Calculated properties

We ran hybrid DFT (HSE06) on an iron interstitial defect in Y₃Al₅O₁₂ garnet and found that its nearest-neighbour Fe–O distance, charge state +4 is 1.74 angstrom, its nearest-neighbour Fe–O distance, charge state +3 is 1.77 angstrom, its nearest-neighbour Fe–O distance, charge state +2 is 1.82 angstrom, its nearest-neighbour Fe–O distance, charge state +1 is 1.85 angstrom, its nearest-neighbour Fe–O distance, charge state 0 is 2.11 angstrom and its nearest-neighbour Fe–O distance, charge state -1 is 1.85 angstrom.
When titanium-site iron in rutile titanium(IV) oxide in No. 136 is calculated with hybrid DFT (HSE06), the nearest-neighbour Fe–O distance, charge state +3 is 1.74 angstrom, the off-center distance of the Fe dopant, charge state +3 is 0.24 angstrom, the nearest-neighbour Fe–O distance, charge state 0 is 1.87 angstrom, the off-center distance of the Fe dopant, charge state 0 is 0.00 angstrom, the nearest-neighbour Fe–O distance, charge state -1 is 2.01 angstrom and the off-center distance of the Fe dopant, charge state -1 is 0.00 angstrom.